At the r²SCAN+rVV10 level, a full inhibitor layer of methanesulfonic acid (bound by MeSO3H + OH* → CH3SO3* + H2O) on amorphous Al2O3 surface with an OH density of 7.2 nm⁻² (1.11 nm² cell, 3.6 molecules per nm²) (remark: one patch of a glass that a learned potential made; the slab has a lower form) shows a mean length of the O-Al bonds to the surface of 1.83 Å, a mean Bader charge of a molecule's largest adsorbed fragment of -0.87 e and a change in the cell's dipole moment from the uninhibited surface (positive if its positive end points outward) of -0.02 e Å.